DFT results

When O-doped Au Σ5 (210)[001] symmetric tilt grain boundary (fcc) (solute coverage of one atom per 0.76 nm²) is calculated with DFT-PBEsol (remark: the same calculation in r2SCAN missed its lab check), the ΔE_seg for the lowest-energy segregation site, bulk Au interstitial reference (negative = attractive) is -0.71 eV.